[r²SCAN+rVV10] bare AlN(10-10), Cl atom (in Cl2HSi; bonded to Si) of reacted SiHCl3 (split into Cl2HSi (on Al and N) and Cl (on Al)), coverage 1.08 per nm² (remark: other products may be lower): r(Cl-Si) = 2.04 Å, perpendicular height above the outermost heavy atom of the adsorbate-free substrate = 3.0 Å
[r²SCAN+rVV10] OH/H-terminated Si0.5Ge0.5(100) (OH on Si and H on Ge of each dimer, alternating sides along the row), Cl atom (in Cl5Si2; bonded to Si; one of 5 alike) of the adsorbed product of the step O-H* + Si2Cl6 → O-Si(SiCl3)Cl2* + HCl (SiCl3 = trichlorosilyl), adsorbate coverage of 0.82 per nm² (remark: one random arrangement of the alloy; the product may have lower forms): r(Cl-Si) = 2.05 Å, perpendicular height above the outermost heavy atom of the adsorbate-free substrate = 2.1 Å